formula & case & method & remark & log10 of the reactive sticking probability at 300 °C, assuming no blocking by the layer \\
\hline
CH$_{3}$CH$_{2}$OH* → CH$_{2}$CH$_{2}$OH* + H* on Ru(0001) at an hfac precoverage of 1.3 nm⁻² & 1.59 nm² cell, hfac: hexafluoroacetylacetonate & harmonic transition-state theory on rev-vdW-DF2 & this method missed its lab check on clean surfaces' barriers; any barrier to entering the layer is left out & 0.0 \\
Mo(CH$_{2}$CHCHCH$_{2}$)$_{3}$(ads) → Mo(CH$_{2}$CHCHCH$_{2}$)$_{2}$(CH$_{2}$CHCCH$_{2}$)(ads) + H(ads) on Mo(110) at a NH precoverage of 9.1 nm⁻² & 1.75 nm² cell & harmonic transition-state theory on rev-vdW-DF2 & this method missed its lab check on clean surfaces' barriers; the layer has a lower arrangement that the search missed; any barrier to entering the layer is left out; may be too fast, as any rise to the separated fragments isn't counted & 0.0 \\
formation of Ir(CH$_{2}$CHCH$_{2}$)$_{2}$* and CH$_{2}$CHCH$_{2}$* from Ir(CH$_{2}$CHCH$_{2}$)$_{3}$* on the (111) facet of Ir already carrying 3.1 CH$_{2}$CHCH$_{2}$* per nm² & 1.61 nm² cell & harmonic transition-state theory on RPBE//rev-vdW-DF2 & any barrier to entering the layer is left out; may be too fast, as any rise to the separated fragments isn't counted & -24.5 \\
CH$_{3}$CH$_{2}$OH(ads) → CH$_{2}$CH$_{2}$OH(ads) + H(ads) on Rh(111) at a CH$_{2}$CHCH$_{2}$ precoverage of 3.0 nm⁻² & 1.01 nm² cell & harmonic transition-state theory on RPBE//rev-vdW-DF2 & any barrier to entering the layer is left out & -19.1 \\